First-principles data

Within LAK, InGaPBi in P3m1 is found to have a N(E) within ~0.4 eV of EF of 0.245 states/eV per atom.
ZnO in P4/nmm was studied in LDA (remark: doubtful), where its N(E) within ~0.4 eV of EF equals 0.054 states/eV per atom.
tetragonal TiSnSi2Ge4 in #111 (SL with (m, n) = (1, 1)) was studied in PBE, where its N(E) within ~0.4 eV of EF equals 0.294 states/eV per atom, its G_VRH equals 19.33 GPa and its Hill-averaged Young's modulus equals 52.30 GPa.
monoclinic W3Re in #10 was studied in revPBE, where its N(E) within ~0.4 eV of EF equals 0.679 states/eV per atom.
Within LDA, SnSiGe2 in P-4m2 is found to have a N(E) within ~0.4 eV of EF of 0.072 states/eV per atom.
ZrTiSe4 in P-3m1 (1 + 1 superlattice) was studied in r2SCAN+rVV10, where its N(E) within ~0.4 eV of EF equals 0.193 states/eV per atom.
Within PBEsol, tetragonal TiWAl2Co2 in #115 (SL with (m, n) = (2, 2)) is found to have a N(E) within ~0.4 eV of EF of 0.980 states/eV per atom, a spin polarisation of the electronic states near the Fermi level of -1.36 % and a largest local magnetic moment (spin contribution) of 0.117 Bohr magnetons.
Within WC, monoclinic Si3CSn2 in #8 is found to have a N(E) within ~0.4 eV of EF of 0.388 states/eV per atom.